First-principles data

Compound & Symmetry & Case & Theory & Remark & Result \\
\hline
bare CoSi2(111), ending in a Si-Co-Si trilayer & - & surface Co atom (bonded to 7 Si, and to O of the adsorbate; 0.7 Å below the adsorbate-free surface's top heavy atom) beside intact adsorbed HCHO, coverage 0.91 per nm² & RPBE ΔSCF on r2SCAN+rVV10 geometries & its lab check passed, but had no case like this; its calibration, in a metal, may not carry over & core-level Co 2p3/2 binding energy (from the Fermi level, calibrated to one measured line) 778.21 eV \\
hydrogenated silicon-rich silicon nitride (SRN, a-SiN:H, H atomic fraction 13%) represented by Si$_{52}$N$_{56}$H$_{16}$ & - & reaction Si-N + HF → Si-F + H-N of one molecule with one Si-N bond, one scissile bond of 1.75 Å, chosen for a low-energy TS, Si under attack linked to 3 N and 1 Si, leaving-group N linked to 3 Si at 113° and 116° to the scissile bond & r2SCAN on r2SCAN+rVV10 geometries & barely checked against measurements; the glass is a bond-switching model; probably about 0.2 eV too low, to judge by coupled cluster on molecules; the attacked bond doesn't fully break & transition-state energy (relative to the free gas and the empty glass) -0.19 eV; activation barrier (from the molecule's lowest state beside the bond) 0.43 eV \\
TiO$_{2}$ anatase & - & epitaxial (101) film at -2% misfit strain, C2/m symmetry, axes referred to the undistorted anatase cell & r2SCAN+rVV10 & this method missed its lab check; r2SCAN+rVV10 missed a lab check of how strain shifts anatase's soft mode & soft-mode frequency along a 214 cm-1; soft-mode frequency along b 280 cm-1; soft-mode frequency along c 354 cm-1; soft-mode share of the ionic permittivity along a 0.85; soft-mode share of the ionic permittivity along b 0.66; soft-mode share of the ionic permittivity along c 0.94 \\
clean (111) facet of Cu & - & reaction imidazole → N2C3H3* + H* (by N-H scission), 0.88 nm² supercell & rev-vdW-DF2//r2SCAN+rVV10 & r2SCAN+rVV10 missed its lab check on barriers & activation barrier (from the adsorbed state) 1.40 eV; transition-state energy (relative to the separated reactants) 0.58 eV \\
Ga$_{2}$O$_{3}$ (amorphous) & - & O atom (bonded to 3 Ga; 2.79 Å from the defect) at an O vacancy (charge +2; the missing O was bonded to 3 Ga; nearest metals Ga at 2.6 Å, Ga at 2.8 Å, Ga at 2.8 Å, Ga at 3.0 Å and Ga at 3.2 Å) & LAK on r2SCAN geometries & such values missed their lab check; a learned potential made the glass & quadrupole coupling C_Q of ¹⁷O 5.09 MHz \\
Mg$_{3}$La & Fm$\bar{3}$m & geometry optimized at the r²SCAN level & HSE06 + Boltzmann transport with a constant mean free path & the same calculation in r2SCAN missed its lab check & ordinary weak-field Hall coefficient at 295 K (negative if electron-like) -2.02 ×10⁻¹⁰ m³/C \\
the reactant complex of the gas-phase abstraction Zn(CH3)2 + H → Zn(CH2)(CH3) + H2 & - & doublet & ωB97X-D3(BJ) & - & entropy at 298 K and 1 bar relative to the separated reactants -62.0 J/(mol K); Zn-H distance (additional bond between the two reactants) 1.55 Å; Zn-H Mayer bond order (additional bond between the two reactants) 0.93; total Hirshfeld charge on the first reactant's atoms 0.19 e; net spin population on the first reactant's atoms 0.98 \\
the gas-phase reaction TeMe(SiH3) → TeMe + SiH3 & - & - & ωB97M(2)//PBE0-D3(BJ) & spin-orbit coupling is treated only roughly & bond dissociation enthalpy at 298 K 259.7 kJ/mol \\
monoclinic HfO$_{2}$ & P2$_{1}$/c & hydrogen–hydrogen complex (H$_{\mathrm{i}}$–H$_{\mathrm{i}}$), charge -1, spin 1/2, about Ci symmetry, nucleus: Hf with 7 O at 2.05 to 2.25 Å, 4.62 Å from the atom with the most spin, mean of 2 alike & DD-PBE0 on HSE06 geometries & this charge is never the stable one & net spin on the atom (in its Voronoi cell) 0.006 electrons \\
acetylacetonate species Ir(C$_{2}$H$_{4}$)(acac) adsorbed on the (211) face of iridium & - & acac: acetylacetonate & rev-vdW-DF2 & - & net Bader charge on the adsorbate -0.39 e; work function change on adsorption (one adsorbate per 1.82 nm²) -0.70 eV; highest harmonic wavenumber of the adsorbate 3047 cm-1 \\
a-In–Ga–Zn–O with cation ratio In:Ga:Zn = 1:3:6 & - & O atom (neighbours Ga at 1.83 Å (which has 4 O), Zn at 1.94 Å (4 O), In at 2.18 Å (5 O)), no defects, quench #3, broadening = 1 eV, energy calibrated to expt. ZnO peak & r2SCAN with half a core hole & not checked against measurements; a learned potential made the glass & peak cross-section of the O K-edge absorption (1st of 2 peaks) 1.01 Mb; peak cross-section of the O K-edge absorption (2nd of 2 peaks) 1.31 Mb \\
the gas-phase reaction SnCl3(NEt2) → SnCl3(NHEt) + C2H4 & - & - & r2SCAN-D4//PBE0-D3(BJ) & not checked against measurements & reaction enthalpy at 298 K 83.3 kJ/mol \\